DFT results

We ran r2SCAN+rVV10 on trigonal Mg2SnPBr3 in P-3m1 and found that its magnetic moment is 0.00 μB/atom. We ran r2SCAN meta-GGA on the (0001) surface plane of rhombohedral Al3CrO6 in R-3 and found that its surface energy is 1.68 J/m2. We ran r2SCAN meta-GGA on orthorhombic TaMnSi2 in Cmcm and found that its computed band gap is 0.00 eV. We ran r2SCAN meta-GGA on the (1 0 0) surface plane of orthorhombic KSrNbVO6 in Fddd (remark: may be polar) and found that its surface energy is 0.97 J/m2. We ran DFT (PBEsol) on rhombohedral HfTa2W4 in R-3m and found that its magnetic moment is 0.00 μB/atom. We ran r2SCAN+U on cubic LuCu7O12 in Im-3 and found that its density is 7.13 g/cm³, its energy above competing phases is 134 meV/atom and its states at Fermi level is 0.12 per eV per atom. We ran DFT (PBEsol) on the (0 0 1) surface plane of tetragonal calcium nickel nitride (CaNiN) in P42/mmc (spin polarisation off) and found that its work function is 1.97 eV. When the (1 0 0) surface plane of cubic Na4SiTe4 in P-43m is calculated with r2SCAN meta-GGA, the ionization potential is 4.54 eV. When BiGa3O6 in Pnma is calculated with r2SCAN+rVV10, the magnetic moment is 0.00 μB/atom. When the (100) surface of CuZn in P213 is calculated with r2SCAN meta-GGA, the surface energy is 1.20 J/m2. We ran r2SCAN meta-GGA on BaBe5P4 in P-1 and found that its computed band gap is 0.64 eV. We ran r2SCAN+rVV10 on rhombohedral Mg2HgO3 in R-3m and found that its computed least direct gap is 2.54 eV. When orthorhombic scandium oxybromide (ScOBr) in Pmmn is calculated with r2SCAN+D4, the formation energy is -3.08 eV/atom. We ran r2SCAN+rVV10 on monoclinic Sc3InSe4 in Pm and found that its volume is 23.2 Å³/atom. We ran r2SCAN+DMFT at 600 K with a fixed double counting, paramagnetic on orthorhombic RuSb in Pnma (double counting: fixed, bands: r2scan, kelvin: 600) and found that its paramagnet's gap by DMFT is 0.0 eV, its mass enhancement by DMFT is 1.20, its electronic heat capacity coefficient γ by DMFT, per formula unit is 4.9 mJ/(mol K²), its paramagnet's largest lasting local moment along one axis by DMFT is 0.10 μB and its largest instantaneous local moment along one axis by DMFT is 1.42 μB. Measurements on RuSb (Pnma) find a band gap of 0 eV (a metal, no gap). When YNb3O6 in P6322 is calculated with r2SCAN meta-GGA, the magnetic moment is 0.00 μB/atom. We ran r2SCAN+rVV10 on K2SnS3 in Pnma and found that its density is 2.89 g/cm³ and its cohesive energy is 3.50 eV/atom. We ran r2SCAN meta-GGA on AlNb3O6 in P1 and found that its density is 5.52 g/cm³, its energy above competing phases is 104 meV/atom and its cohesive energy is 6.66 eV/atom. When cubic PaRu3B in Pm-3m is calculated with r2SCAN meta-GGA, the magnetic moment is 0.00 μB/atom. When rhombohedral NiAl2TiO6 in R3 is calculated with r2SCAN+U (remark: the magnetic order is undecided), the magnetic moment is 0.20 μB/atom. When rhombohedral PtIn2Se5 in R-3m is calculated with r2SCAN+rVV10, the magnetic moment is 0.00 μB/atom. When SrCaMoO5 in Pna21 is calculated with r2SCAN meta-GGA, the magnetic moment is 0.00 μB/atom. We ran r2SCAN+rVV10 on cubic palladium hydride (PdH) in Fm-3m and found that its shear modulus is 42 GPa and its Young's modulus is 117 GPa. We ran r2SCAN meta-GGA on cubic NbMn6AlC2 in Fm-3m and found that its formation energy is -0.09 eV/atom.